r²SCAN+rVV10 gives Ag2BiTe3 (Cmcm) a reflectance at a wavelength of 450 nm of 58 %, a reflectance at a wavelength of 550 nm of 57 %, a reflectance at a wavelength of 633 nm of 58 % and a reflectance at a wavelength of 650 nm of 58 %.
r²SCAN + spin-orbit coupling gives yttrium molybdate (#15) a valence-band spin splitting of 0.00 meV, a VB spin-splitting coefficient α of 0.00 eV Å, a spin-splitting energy ΔE (CB) of 0.00 meV and a k-linear conduction-band spin-splitting coefficient of 0.00 eV Å.
r²SCAN predicts that AuSnAs2 (#12) has a reflectance at a wavelength of 450 nm of 55 %, a reflectance at a wavelength of 550 nm of 55 %, a reflectance at a wavelength of 633 nm of 57 % and a reflectance at a wavelength of 650 nm of 58 %.
r²SCAN gives La3Mg7In2 (#166) a width of the hyperbolic frequency range of 0.00 eV and a mean imaginary part of the interband dielectric function from 800 to 2500 nm of 44.
r²SCAN gives La2MgAg3Ga4 (P-4m2) a NN Ag–Ga separation of 2.54 Å, a NN Mg–Ga separation of 2.71 Å and a NN La–Ga separation of 3.36 Å.
r²SCAN gives La2Ag4InGa3 (#115) an ε2 at 3 eV excluding the intraband (Drude) term of 9.8 and an ε2 at 5 eV excluding the intraband (Drude) term of 6.5.
HSE06 gives RbVOF3 (Pbam) a computed minimum vertical gap between the valence and conduction bands of 4.38 eV.
r²SCAN predicts that Ti4NbCo3 (#47) has a heat of formation of -0.22 eV per atom.
r²SCAN gives PdSnTe (#29) a number of electrons in occupied 4d states per Pd atom of 9.2, an occupied Pd 4d band center relative to the Fermi level of -3.39 eV, a number of electrons in occupied 5s states per Sn atom of 1.6, an occupied Sn 5s band center relative to the Fermi level of -6.91 eV, a number of electrons in occupied 5p states per Sn atom of 2.3 and an occupied Sn 5p band center relative to the Fermi level of -2.88 eV.
r²SCAN+rVV10 predicts that InHF (#12) has a bare conduction-electron plasma energy Ep of 2.12 eV, a smallest principal value of unscreened ħω_p of 1.07 eV, a lowest plasmon energy of 5.33 eV, an onset of interband transitions of 0.32 eV, a total solar absorptance of an opaque surface of 66 % and a luminous transmittance T_lum for a 10 nm thin film of 62 %.
r²SCAN predicts that ZrPdIn2 (#63) has a heat of formation of -0.48 eV per atom.
r²SCAN+rVV10 gives PbMgGeCl6 (P-31c) a max. NQR freq. (Cl) of 8.55 MHz.
r²SCAN predicts that Ni2Ga3 (#164) has a ratio of absorption cross-section to particle volume for a small sphere suspended in water at wavelengths of 400 to 700 nm of 15 μm²/μm³ and a ratio of absorption cross-section to particle volume for a small sphere suspended in water at wavelengths of 700 to 1350 nm of 7.4 μm²/μm³.
r²SCAN shifted to the HSE06 gap predicts that Ba2EuRuO6 (C2/m) has a n (E ∥ b, λ = 589 nm) of 2.52, a refractive index n for 589 nm light polarised at 6° to the c axis of 2.54 and an index of refraction at 589 nm approximately perpendicular to the bc-plane of 2.66.
r²SCAN predicts that Fr2AgCuF6 (#139) has a valence-band hole effective mass within the ab plane of 1.5 m₀ and a hole effective mass along the c axis of 0.85 m₀.
r²SCAN+rVV10 predicts that C3H10HgI3N (P21/c) has an electron effective mass along [010] of 0.34 m₀, an electron mass 9° off the ab-plane normal of 0.61 m₀ and an effective mass mn* for electrons 9° away from the a axis of 1.4 m₀.